Compound  Case  Theory  Remark  Core-level Mo 3d5/2 binding energy (from the Fermi level, calibrated to one measured line) [eV]  Core-level Mo 3d5/2 binding-energy shift (relative to the substrate's own line) [eV]  Initial-state part of the Mo 3d5/2 shift (relative to the substrate's own line) [eV]  Final-state (screening) part of the Mo 3d5/2 shift (relative to the substrate's own line) [eV]
adsorbate-free Mo (110) facet  surface Mo atom (bonded to H and 10 Mo, and to C of the adsorbate; level with the adsorbate-free surface's top heavy atom) beside reacted SiMe3(NMe2) (split into C4H12NSi (on Mo) and CH3 (on Mo)), adsorbed at a surface density of 0.89 × 10¹⁴ per cm²  r2SCAN ΔSCF on r2SCAN+rVV10 geometries  its lab check passed, but had no case like this; other products may be lower  227.77  -0.13  -0.01  -0.12